Compound  Symmetry  System  Method  Remark  Result
ordered Hf0.5Ti0.5PtSe4  C2, no. 5  2D slab, 2 layers  TASK  doubtful: the cells may differ in a second way, such as a distortion that only some of them made, so their differences needn't come from the stated change  ionization energy 5.8 eV
Al7P2AsSb4  R3m, no. 160  Si dopant on a Sb site (Si_Sb) (site 1 of 4), 1 in 16  N12  doubtful: it includes the strain energy of another functional's geometry  energy of substitution 0.7 eV
ordered CsSrP0.5As0.5  P4mm, no. 99  -  GGA-PBEsol  -  Hill shear modulus 8.62 GPa; VRH-averaged elastic modulus E 22.56 GPa; elastic constant C11 37.84 GPa; elastic constant C12 5.97 GPa
Cd4HgSeTe4  Imm2  -  PET-MAD-S 1.6+D3(BJ) (machine-learned potential)  without LO-TO splitting  top zone-centre optical mode 181 1/cm